Calculated properties

Q: What does r2SCAN+U shifted to the HSE06 gap give for triclinic Li3Ni3MnO8 (P-1)?
A: The long-wavelength refractive index is 2.38, the high-frequency dielectric constant is 5.67, the index of refraction n for 589 nm light is 2.62, the birefringence in the long-wavelength limit is 0.320, the birefringence at 589 nm is 0.407 and the photon energy at which the direct absorption coefficient reaches 1 μm⁻¹ is 2.19 eV.

Q: What does r2SCAN give for orthorhombic CuCrTiS4 (Pnma)?
A: The net spin moment is 0.0 μB per atom.

Task: estimate the r2SCAN result for Ba2InZrO6 (P4/mmm).
Answer: density of states at the Fermi level 0.48 per eV per atom

Q: What does r2SCAN+U shifted to the HSE06 gap give for cubic Cs2RbCeCl6 (Fm-3m)?
A: The long-wavelength refractive index is 1.52, the high-frequency dielectric constant is 2.33, the index of refraction n for 589 nm light is 1.54, the Abbe number Vd is 59, the photon energy at which the direct absorption coefficient reaches 1 μm⁻¹ is 5.82 eV and the calculated onset energy in excess of the band gap Eg is 1.30 eV.

Task: estimate the r2SCAN result for orthorhombic Sc2CoNiGa (Imm2).
Answer: ωp 3.50 eV, rms electron group velocity at EF 3.46 ×10⁵ m/s, ρλ 14.8 ×10⁻¹⁶ Ω m², minimum plasma frequency 2.29 eV, maximum plasma energy ħω_p 4.40 eV and resistivity × MFP along the best axis 10.0 ×10⁻¹⁶ Ω m²

Q: What does r2SCAN+rVV10 give for trigonal AmSn3I8 (P3m1)?
A: The net spin moment is 0.6 μB per atom.

Task: estimate the r2SCAN result for monoclinic Ca2Mg3Cu4 (C2/m).
Answer: Im ε_inter at ħω = 3 eV 5.6 and Im ε_inter at ħω = 5 eV 3.4

Task: estimate the r2SCAN result for Pd5Au2Al (I4/mmm).
Answer: ħω_p (intraband, unscreened) 4.29 eV, lowest principal unscreened plasma frequency 3.58 eV, −ε1/ε2 at 633 nm 0.52, solar-weighted absorptance of an optically thick sample 33 %, visible transmittance T_vis at a film thickness of 10 nm 24 % and hyperbolic bandwidth 0.00 eV